Calculations on a tetragonal C1 Co4 Ga2 Mn2(101) slab (I4/mmm) (4.2-Å-thick slab) with PBEsol+SOC yield a WF of 4.9 eV. With r2SCAN+rVV10, we obtain for an orthorhombic Ag1 Mo3(010) slab (Cmmm) (6.5-Å-thick slab) a WF of 4.7 eV. With SG4, we obtain for a (110) thin film of Ca4 Pd5 Zr1 (film thickness ~10 Å, {110}-oriented with respect to the parent cubic axes) a WF of 3.0 eV. Calculations on the (11-20) surface of ZrAuIn (P63/mmc) (4.8 Å film) with DFT (r2SCAN) yield a WF of 4.3 eV. Calculations on a monoclinic In3 Pt2 Y2(001) slab (C2/m) (13.6-Å-thick slab) with r2SCAN+SOC yield a WF of 4.1 eV. With DFT (r2SCAN), we obtain for the (100) surface of MgMo2Si2 (P4/mbm) (9.9 Å film) a WF of 4.3 eV. Calculations on a cubic Al1 Co1 Hf1 Ir1(110) slab (F4̄3m) (4.3-Å-thick slab) with DFT-PBEsol yield a WF of 4.2 eV. Calculations on a tetragonal In1 Mg1 Pt1(100) slab (I4mm) (13.9-Å-thick slab) with mBEEF yield a WF of 4.1 eV.